Computed values

* SbSI (antimony sulfide iodide) (I4̄, tetragonal): r²SCAN crystal density 4.31 g/cm³, energy relative to competing phases 37 meV per atom, crystal binding energy relative to isolated atoms 2.58 eV per atom; vs lab value: SbSI (phase not stated): density = 5250 kg/m³ (273 K)
* Cd₂RaAs₂ (P3̄m1, trigonal): HSE net magnetic moment μ 0.00 μ_B/atom
* MnSnF6 (R-3): r²SCAN net magnetic moment μ 0.00 μ_B/atom
* LiCaYF6 (P3): r²SCAN net magnetic moment μ 0.00 μ_B/atom
* BeCoFeV (R3̄m, rhombohedral): r²SCAN E_f -0.18 eV per atom
* MnTl₂F₆ (F4̄3m, cubic), transition: Néel: r²SCAN+U linear response, Monte Carlo AFM transition temperature T_N from linear-response J_ij 25 K
* AlP₃O₉ (aluminum metaphosphate) (I4̄2d, tetragonal): r²SCAN+rVV10 crystal density 2.11 g/cm³, energy relative to competing phases 41 meV per atom, crystal binding energy relative to isolated atoms 5.63 eV per atom; vs lab value: AlP3O9 (phase not stated): density = 2.779 g/cm³
* Mn₄La₆P₄O₇ (P4̄m2, tetragonal): r²SCAN crystal density 5.57 g/cm³, energy relative to competing phases 30 meV per atom, crystal binding energy relative to isolated atoms 5.88 eV per atom